crystal, space group, system, method, remark, result, lab value
Ga₂O (gallium(I) oxide), P1̄, -, r²SCAN, -, density 5.46 g/cm³; energy above competing phases 50 meV/atom; cohesive energy 3.97 eV/atom; states at Fermi level 0.11 per eV per atom, Ga2O (phase not stated): density 4.77 g/cm³
Fe₉F₃₁, P1, -, r2SCAN+U, -, volume 13 Å³/atom, -
layered LiCrO2, R-3m, -, r2SCAN+U, -, energy of formation -2.4 eV/atom, -
LaCo₂As₂, I4/mmm, -, r²SCAN, -, bulk modulus 100 GPa, -
FeScAlCrTe₆, P2₁/c, -, r2SCAN+rVV10, -, calculated band gap 0.6 eV, -
Fe3AlN4, P-43m, -, r²SCAN, -, bulk modulus 179 GPa, -
Mn₂Ir, Cmcm, -, r²SCAN, -, shear modulus 101 GPa; Young's modulus 250 GPa, -
LiScCr₂Si₂, P4mm, "double counting: fixed, bands: r2scan, kelvin: 600", r2SCAN+DMFT at 600 K with a fixed double counting, -, "magnetic ions' share of the states at the poorer edge of the gap by DMFT, taken as 0 if there is no gap or a wide band sets it 0.00 %", -
Y₂TiN₂, I4/mmm, -, r²SCAN, the magnetic order is undecided, net moment 0.0 μB/atom, -
Ti3CrC4, Cmmm, -, r²SCAN, -, volume 10 Å³/atom, -
Al₂(CN₂)₃ (101̄1), R3̄c, -, r²SCAN, -, surface energy 0.7 J/m2, -
ZrNb2Fe5, R3m, "double counting: fixed, bands: pbesol, kelvin: 600", "PBEsol+DMFT at 600 K with a fixed double counting, paramagnetic", -, "paramagnet's gap by DMFT 0.0 eV; mass enhancement by DMFT 2.00; electronic heat capacity coefficient γ by DMFT, per formula unit 71.7 mJ/(mol K²); paramagnet's largest lasting local moment along one axis by DMFT 0.93 μB; largest instantaneous local moment along one axis by DMFT 2.05 μB", -
MgSi₂B₁₂, Cmc2₁, -, r²SCAN, -, shear modulus 143 GPa; Young's modulus 337 GPa, -
ScCo3Ge3, Pnma, -, r²SCAN, -, energy of formation -0.3 eV/atom, -
Sr₃YFeN₄, P2₁/m, -, r²SCAN, the magnetic order is undecided, largest atomic moment 2.00 μB; magnetisation 0.00 T; size of the spin polarisation at Fermi level 0.00 %; lead of parallel spins over the best other order -38 meV per magnetic atom, -
Cs3AuSn4, P-4m2, -, r²SCAN, -, density 4.96 g/cm³; energy above competing phases 44 meV/atom; cohesive energy 2.67 eV/atom, -
Fe₁₅Al₄Ge₄O₃₂, R3, -, r²SCAN, -, energy of formation -1.9 eV/atom, -
CoPd₂Te₂, P321, spin polarization neglected, r²SCAN, -, density 8.71 g/cm³; cohesive energy 3.66 eV/atom; states at Fermi level 0.408 per eV per atom, -
CrSn, R3, "double counting: fixed, bands: r2scan, kelvin: 600", r2SCAN+DMFT at 600 K with a fixed double counting, -, "magnetic ions' share of the states at the poorer edge of the gap by DMFT, taken as 0 if there is no gap or a wide band sets it 0.00 %", -
KCN, P4mm, -, r²SCAN, -, net moment 0.0 μB/atom, -
Fe7Pd4Ga, P-3m1, -, r²SCAN, -, net moment 0.0 μB/atom, -
GaAl₄N₅, Cc, -, r²SCAN, -, volume 11 Å³/atom, -
Mg₄BeSi₅F₃₀, R3̄, -, r²SCAN, -, shear modulus 48 GPa; Young's modulus 103 GPa, -
BaBeSiO₄, P6₃, -, r2SCAN+rVV10, -, density 4.40 g/cm³; energy above competing phases -8 meV/atom; cohesive energy 6.43 eV/atom, -
Sr₂PdO₃ (001), Immm, -, r2SCAN+rVV10, -, surface energy 0.9 J/m2, -
TiFe2Ni4Zn2Al3, P-3m1, -, GGA-PBEsol, -, net moment 0.0 μB/atom, -
BaIr2O5, Imma, -, r2SCANh, -, energy of formation -1.4 eV/atom, -
Cr₃GaC (010), Cmcm, -, r²SCAN, -, surface energy 2.1 J/m2, -
Sc(IO₃)(SeO₄), P1, -, r²SCAN, -, energy of formation -1.4 eV/atom, -
SnTa₂O₇, P2₁/c, spin polarization neglected, r2SCAN+rVV10, -, energy of formation -2.8 eV/atom, -
Mg₃FeRu₃Sb₂TeO₂₀, Cmm2, -, r²SCAN, -, energy of formation -1.6 eV/atom, -
CrNiSi₂, P2₁, -, r²SCAN, -, volume 11 Å³/atom, -